Simulation summary

| Compound | Space group | Theory | Result |
|---|---|---|---|
| orthorhombic Pd2 Pt3 Zn1 | Fddd, no. 70 | r2SCAN meta-GGA | interband contribution to ε2 at 0.5 eV 207; interband contribution to ε2 at 0.75 eV 105; interband contribution to ε2 at 1 eV 55; interband contribution to ε2 at 1.25 eV 39; interband contribution to ε2 at 1.5 eV 27; interband contribution to ε2 at 2 eV 19 |
| RbAgCoBr4 | P21/m | r²SCAN+U+rVV10 | Br 4p PDOS per atom integrated over occupied states 5.6; Br 4p-band center vs. VBM (occupied states) -2.04 eV |
| cubic F12 Fr4 Hg3 Rb1 | Im-3m, no. 229 | r2SCAN meta-GGA | Hg 5d partial density of states at the Fermi level per eV per Hg atom 0.58; F 2p partial density of states at the Fermi level per eV per F atom 0.28 |
| La2Ni4Ge3Si | P-4m2 | r2SCAN meta-GGA | electronic density of states at the Fermi level N(EF) 0.63 per eV per atom |